DFT results

## tetragonal ScAgAu [I4mm, No. 107]
HSE results
compression modulus: 109 GPa

## orthorhombic ordered Hf$_{0.5}$Ti$_{0.5}$B$_{2}$ [Pmmm, No. 47]
HSE results
compression modulus: 264 GPa

## trigonal ScTlGeI$_{6}$ [P312, No. 149]
GGA-PBEsol results
compression modulus: 16 GPa

## triclinic LaYO$_{4}$ [P1, No. 1]
GGA-PBEsol results
compression modulus: 110 GPa

## hexagonal Ta$_{2}$AlB [P6$_{3}$/mmc, No. 194]
GGA-PBEsol results
compression modulus: 181 GPa

## tetragonal YInSbAsO$_{8}$ [I$\bar{4}$m2, No. 119]
MACE-MPA-0 (machine-learned potential) results
compression modulus: 131 GPa

## orthorhombic ordered YRu$_{2}$GeAs$_{0.5}$P$_{0.5}$ [Amm2, No. 38]
GGA-PBEsol results
remark: doubtful: it relaxed to a cell whose proportions differ from the given one's by over 8%
compression modulus: 161 GPa

## monoclinic PdGeSe$_{4}$ [P2/m, No. 10]
HSE06+D3(BJ) results
compression modulus: 44 GPa